Computed values

- monoclinic AlIn7P2Sb6 (space group Pm, monoclinic), titanium incorporated on the indium sublattice (site 3 of 7), 1/14 substitution: PBEsol substitution energy E_sub 0.57 eV
- monoclinic InCd2Sc3O8 (space group Cm, monoclinic): MACE-MPA-0+D3(BJ) (machine-learned potential) bulk modulus K 137 GPa